Calculated properties

ωB97M-V//ωB97X-D3(BJ) gives gaseous OsO3 (name: osmium trioxide) a proportion of Os 5d character in the extra electron's orbital in the optimised anion structure of 52 %, a proportion of O 2p character in the extra electron's orbital in the optimised anion structure of 47 % and a r.m.s. radius of the attached electron's orbital in the geometry-optimised anion of 1.4 Å.